First-principles data

Q: What does r2SCAN+U give for tetragonal ULiF5 in I4_1/a, no. 88?
A: The saturation magnetization is 0.26 T.

Task: estimate the r²SCAN result for trigonal SnPt2Se3 in P-3m1, no. 164.
Answer: Drude plasma frequency 3.67 eV, vF,rms 4.73 ×10⁵ m/s, ρ·λ 19.2 ×10⁻¹⁶ Ω m², lowest Drude plasma frequency 3.21 eV, maximum Drude plasma frequency 3.88 eV and resistivity–mean free path product along the best axis 17.5 ×10⁻¹⁶ Ω m²

Task: estimate the r2SCAN+rVV10 result for monoclinic C5H5AgN2O2 in P2_1/c, no. 14.
Answer: elastic stiffness constant C46 -1.4 GPa

Task: estimate the r2SCAN+SOC result for SrYAgF6 in P-31c.
Answer: valence-band spin-splitting energy 0.00 meV, valence-band spin-splitting constant 0.00 eV Å, SOC-induced conduction-band spin splitting 0.00 meV and conduction band spin splitting parameter αc 0.00 eV Å

Q: What does r2SCAN+rVV10 give for monoclinic PdSCl4 in C2/c, no. 15?
A: The energy separation between the two highest valence bands is 0.00 eV.

Q: What does r2SCAN+SOC give for cubic AlRuCrTi in F-43m, no. 216?
A: The spin magnetization is 0.62 T.

Q: What does r2SCAN+rVV10 give for InAlSe3 in P61?
A: The me* (DOS) is 0.98 m_0, the effective density of states in the conduction band at room temperature is 2.4e+19 cm⁻³, the splitting between the lowest and second-lowest conduction bands is 0.08 eV, the mh is 1.7 m_0, the density-of-states mass md* for holes is 5.7 m_0 and the effective valence band density of states (300 K) is 3.4e+20 cm⁻³.

Q: What does r²SCAN give for monoclinic GaPd8Te2 in C2/m, no. 12?
A: The gallium electric field gradient (Vzz) is 5.68 ×10²¹ V/m², the η of the EFG at Ga is 0.59, the magnitude of the Ga quadrupole coupling constant is 23.5 MHz, the Ga NQR frequency ν_NQR (highest line) is 12.4 MHz, the tellurium electric field gradient (Vzz) is 4.20 ×10²¹ V/m² and the η of the EFG at Te is 0.53.

Q: What does r²SCAN give for Sc2ZrCo in Imm2?
A: The theoretical energy band gap is 0.00 eV.

Q: What does r2SCAN+U give for triclinic CoAgPO4 in P-1, no. 2?
A: The electron occupation of the 4d subshell per silver atom is 9.9, the silver 4d band centre (filled states only, valence band top at zero) is -1.95 eV, the electron occupation of the 3d subshell per cobalt atom is 7.2, the cobalt 3d band centre (filled states only, valence band top at zero) is -3.03 eV, the electron occupation of the 3p subshell per phosphorus atom is 1.0 and the phosphorus 3p band centre (filled states only, valence band top at zero) is -6.38 eV.

Q: What does r²SCAN give for NbRhSi in Pnma?
A: The orbital-resolved DOS at EF for Nb 4d (eV⁻¹ per Nb atom) is 0.29, the orbital-resolved DOS at EF for Rh 4d (eV⁻¹ per Rh atom) is 0.20 and the orbital-resolved DOS at EF for Si 3p (eV⁻¹ per Si atom) is 0.045.

Task: estimate the r²SCAN result for LaCo2AlC in Cmcm.
Answer: d ln μ/d ln V of the magnetic moment μ 8.51 and bulk modulus 91.6 GPa

Q: What does r2SCAN+rVV10 shifted to the HSE06 gap give for Cs2MgCl4 in Pnma?
A: The E_onset (direct absorption, α = 1/μm) is 6.73 eV, the theoretical E_onset − Eg is 0.21 eV, the E_onset (direct absorption, α = 10/μm) is 7.64 eV, the optical absorption coefficient for vertical transitions at a wavelength of 589 nm is 0.00 per μm and the ideal solar cell efficiency for a 0.5 μm thick absorber with direct absorption only is 0.0 %.

Task: estimate the r2SCAN+rVV10 result for triclinic C15H14Cl2CuN6O2 in P-1, no. 2.
Answer: opposite-spin valence band edge below the VBM 0.01 eV and width of the fully spin-polarized energy window above the CBM 1.53 eV

Task: estimate the r²SCAN result for orthorhombic Cu2YCaSi4 in Amm2, no. 38.
Answer: reflectivity at 450 nm 49 %, reflectivity at 550 nm 54 %, reflectivity at 633 nm 53 % and reflectivity at 650 nm 52 %

Task: estimate the r2SCAN+rVV10 result for C10H4N2S4 in P21/c.
Answer: theoretical minimum vertical gap between the valence and conduction bands 2.44 eV

Task: estimate the HSE result for monoclinic AlBiSr2O6 in P2_1/c, no. 14.
Answer: theoretical minimum vertical gap between the valence and conduction bands 2.39 eV, theoretical electronic band gap Eg with SOC included 2.42 eV and theoretical min. direct gap (incl. SOC) 2.42 eV

Q: What does r²SCAN give for tetragonal Ni9WGe2 in P4/mmm, no. 123?
A: The electron occupation of the 4p subshell per germanium atom is 3.1 and the mean energy of the filled germanium 4p states measured from the Fermi level is -5.14 eV.

Task: estimate the r²SCAN result for hexagonal NiSrP in P6_3/mmc, no. 194.
Answer: wavelength of the dip in reflectivity 620 nm and dip reflectivity R_dip 50 %

Task: estimate the r2SCAN+U result for triclinic Ni3Mn2WP6O24 in P1, no. 1.
Answer: theoretical minimum vertical gap between the valence and conduction bands 0.14 eV and theoretical electronic band gap Eg with SOC included 0.12 eV

Task: estimate the r²SCAN result for orthorhombic AuSc4SbO in Cmcm, no. 63.
Answer: real permittivity ε′ at 633 nm -2.7 and imaginary permittivity ε″ at 633 nm 13

Task: estimate the r²SCAN result for rhombohedral IrSrF6 in R-3, no. 148.
Answer: electron occupation of the 5d subshell per iridium atom 6.4, iridium 5d band centre (filled states only, valence band top at zero) -3.28 eV, electron occupation of the 2p subshell per fluorine atom 5.6 and fluorine 2p band centre (filled states only, valence band top at zero) -4.55 eV

Task: estimate the r2SCAN+rVV10 result for triclinic C11H10Cu2I2N2S in P-1, no. 2.
Answer: in-plane effective electron mass m*e,∥ 1.6 m_0, me* (DOS) 5.4 m_0, effective density of states in the conduction band at room temperature 3.1e+20 cm⁻³, splitting between the lowest and second-lowest conduction bands 0.14 eV, mh 12 m_0 and in-plane hole effective mass 11 m_0

Q: What does r²SCAN give for monoclinic CrCuCaSe3 in P2_1/m, no. 11?
A: The magnetization M is 0.00 μB/atom.